formula, theory, remark, static dielectric constant
a-(ZnO)0.675(Al2O3)0.185(In2O3)0.139, DFT-r2SCAN, a learned potential made the glass, 12.544
a-Ge9Se80S11, DFT-r2SCAN, a learned potential made the glass, 7.977
a-Ge14Te36Se50, r2SCAN+rVV10, a learned potential made the glass, 18.6
amorphous Sb30Ge26Se44, DFT-r2SCAN, a learned potential made the glass, 24.992